Simulation summary

1. a-GaZnO (Ga:Zn = 1:2), Zn atom (bonded to 4 O; 3.41 Å from the defect) at an O vacancy (charge +2; the missing O was bonded to 4 Zn; nearest metals Zn at 2.1 Å, Zn at 2.4 Å, Zn at 2.5 Å, Zn at 2.9 Å and Ga at 3.0 Å): HSE06 on r²SCAN geometries (remark: such values missed their lab check; a learned potential made the glass; includes a lasting rearrangement of the glass) ⁶⁷Zn quadrupole coupling constant (C_Q) 18.5 MHz
2. amorphous InGaZnO4 of low density (5.24 g/cm³), Zn atom (bonded to 4 O; 3.26 Å from the defect) at interstitial H (charge -1; as H on metal; nearest metals In at 1.7 Å, Ga at 2.7 Å, Zn at 3.0 Å, Zn at 3.3 Å and Ga at 3.5 Å): r2SCAN meta-GGA (remark: such values missed their lab check; a learned potential made the glass; usually not the lowest form at this charge) ⁶⁷Zn quadrupole coupling constant (C_Q) 20.5 MHz, EFG asymmetry parameter η 0.73
3. amorphous oxide with a metal composition of In:Ga:Zn = 1:1:2, Zn atom (bonded to 4 O; 3.91 Å from the defect) at an O vacancy holding one H (charge +1; as H on metal; the missing O was bonded to 1 In, 1 Ga and 2 Zn; nearest metals Zn at 1.6 Å, In at 2.0 Å, Ga at 2.5 Å, Zn at 3.1 Å and Zn at 3.3 Å): LAK on r²SCAN geometries (remark: such values missed their lab check; a learned potential made the glass; includes a lasting rearrangement of the glass) ⁶⁷Zn quadrupole coupling constant (C_Q) -12.6 MHz
4. amorphous oxide with a metal composition of In:Ga:Zn = 1:1:4, Zn atom (bonded to 5 O; 2.80 Å from the defect) at interstitial H (charge -1; as a hydroxyl; nearest metals Ga at 2.5 Å, In at 2.5 Å, In at 2.6 Å, In at 2.7 Å and Zn at 2.8 Å): LAK on r²SCAN geometries (remark: such values missed their lab check; a learned potential made the glass; it may ionize in a larger cell; metals trap two of the electrons, and in HSE06 such forms are almost never as stable as charge +1; includes a lasting rearrangement of the glass) ⁶⁷Zn quadrupole coupling constant (C_Q) 9.0 MHz
5. amorphous In-Zn oxide (In:Zn = 1:3), Zn atom (bonded to 4 O; 3.54 Å from the defect) at an O vacancy holding two H (charge +2; as one H on metal and a hydroxyl; the missing O was bonded to 1 In and 3 Zn; nearest metals Zn at 1.9 Å, Zn at 1.9 Å, In at 2.4 Å, Zn at 2.5 Å and Zn at 3.0 Å): r2SCAN meta-GGA (remark: such values missed their lab check; a learned potential made the glass) ⁶⁷Zn quadrupole coupling constant (C_Q) -20.1 MHz, EFG asymmetry parameter η 0.87
6. amorphous oxide with a metal composition of In:Ga:Zn = 3:1:2, Zn atom (bonded to 4 O; 3.61 Å from the defect) at interstitial H (charge -1; as H on metal; nearest metals Zn at 1.7 Å, In at 2.0 Å, Ga at 2.9 Å, Zn at 2.9 Å and Zn at 3.2 Å): r2SCAN meta-GGA (remark: such values missed their lab check; a learned potential made the glass; usually not the lowest form at this charge) ⁶⁷Zn quadrupole coupling constant (C_Q) -25.5 MHz, EFG asymmetry parameter η 0.55
7. amorphous In-Ga-Zn oxide (In:Ga:Zn = 1:4:1), Zn atom (bonded to 4 O; 3.42 Å from the defect) at an O vacancy (charge +2; the missing O was bonded to 1 In and 2 Ga; nearest metals Ga at 2.6 Å, In at 2.7 Å, Ga at 3.1 Å, Ga at 3.3 Å and Zn at 3.4 Å): r2SCAN meta-GGA (remark: such values missed their lab check; a learned potential made the glass; includes a lasting rearrangement of the glass) ⁶⁷Zn quadrupole coupling constant (C_Q) 22.2 MHz, EFG asymmetry parameter η 0.67
8. amorphous oxide with a metal composition of In:Ga:Zn = 5:1:3, Zn atom (bonded to 4 O; 2.99 Å from the defect) at an O vacancy (charge +2; the missing O was bonded to 1 Ga and 2 Zn; nearest metals Zn at 2.4 Å, Ga at 2.5 Å, Zn at 2.7 Å, Zn at 3.0 Å and Zn at 3.4 Å): r2SCAN meta-GGA (remark: such values missed their lab check; a learned potential made the glass; includes a lasting rearrangement of the glass) ⁶⁷Zn quadrupole coupling constant (C_Q) 23.6 MHz, EFG asymmetry parameter η 0.60
9. a-GaZnO (Ga:Zn = 1:5), Zn atom (bonded to 4 O at 1.92 to 2.10 Å), sample 2, generated by quenching, no defect introduced: r2SCAN meta-GGA (remark: such values missed their lab check; a learned potential made the glass) ⁶⁷Zn quadrupole coupling constant (C_Q) 23.4 MHz, EFG asymmetry parameter η 0.40
10. amorphous oxide with a metal composition of In:Ga:Zn = 2:1:1, Zn atom (bonded to 4 O; 2.98 Å from the defect) at an O vacancy holding one H (charge +1; as H on metal; the missing O was bonded to 2 In and 1 Ga; nearest metals In at 2.1 Å, In at 2.4 Å, Zn at 2.6 Å, Ga at 2.7 Å and Zn at 3.1 Å): LAK on r²SCAN geometries (remark: such values missed their lab check; a learned potential made the glass) ⁶⁷Zn quadrupole coupling constant (C_Q) 26.3 MHz
11. a-InZnO (In:Zn = 1:1), Zn atom (bonded to 4 O; 2.46 Å from the defect) at interstitial H (charge -1; as H on metal; nearest metals Zn at 1.7 Å, In at 1.8 Å, Zn at 2.5 Å, In at 2.8 Å and Zn at 3.3 Å): r2SCAN meta-GGA (remark: such values missed their lab check; a learned potential made the glass; usually not the lowest form at this charge; the sign means little, as η is near 1) ⁶⁷Zn quadrupole coupling constant (C_Q) -18.5 MHz, EFG asymmetry parameter η 0.93
12. amorphous In-Ga-Zn oxide (In:Ga:Zn = 2:1:2), Zn atom (bonded to 6 O at 2.00 to 2.49 Å), defect-free, quenched sample 3: LAK on r²SCAN geometries (remark: such values missed their lab check; a learned potential made the glass) ⁶⁷Zn quadrupole coupling constant (C_Q) 14.3 MHz
13. amorphous oxide with a metal composition of In:Ga:Zn = 4:2:3, Zn atom (bonded to 5 O; to 4 O without the defect; 3.87 Å from the defect) at interstitial H (charge -1; as H on metal; nearest metals In at 1.8 Å, Ga at 2.3 Å, Ga at 2.7 Å, Zn at 2.8 Å and Zn at 3.0 Å): r2SCAN meta-GGA (remark: such values missed their lab check; a learned potential made the glass; usually not the lowest form at this charge) ⁶⁷Zn quadrupole coupling constant (C_Q) 26.9 MHz, EFG asymmetry parameter η 0.08
14. amorphous oxide with a metal composition of In:Ga:Zn = 1:3:6, Zn atom (bonded to 4 O; 3.70 Å from the defect) at an O vacancy holding two H (charge +2; as one H on metal and a hydroxyl; the missing O was bonded to 1 Ga and 3 Zn; nearest metals Ga at 1.7 Å, Zn at 2.0 Å, Zn at 2.1 Å, Zn at 2.4 Å and Ga at 3.3 Å): r2SCAN meta-GGA (remark: such values missed their lab check; a learned potential made the glass; includes a lasting rearrangement of the glass) ⁶⁷Zn quadrupole coupling constant (C_Q) -18.4 MHz, EFG asymmetry parameter η 0.79
15. a-InZnO (In:Zn = 1:5), Zn atom (bonded to 5 O at 1.93 to 2.34 Å), sample 2, generated by quenching, no defect introduced: r2SCAN meta-GGA (remark: such values missed their lab check; a learned potential made the glass) ⁶⁷Zn quadrupole coupling constant (C_Q) -20.5 MHz, EFG asymmetry parameter η 0.75
16. amorphous oxide with a metal composition of In:Ga:Zn = 5:1:6, Zn atom (bonded to 4 O; to 5 O without the defect; 3.45 Å from the defect) at an O vacancy holding one H (charge -1; as H on metal; the missing O was bonded to 2 In and 2 Zn; nearest metals In at 1.6 Å, In at 1.9 Å, In at 2.5 Å, Zn at 2.5 Å and Zn at 2.8 Å): r2SCAN meta-GGA (remark: such values missed their lab check; a learned potential made the glass; it may ionize in a larger cell; metals trap two of the electrons, and in HSE06 such forms are almost never as stable as charge +1; includes a lasting rearrangement of the glass) ⁶⁷Zn quadrupole coupling constant (C_Q) 16.9 MHz, EFG asymmetry parameter η 0.32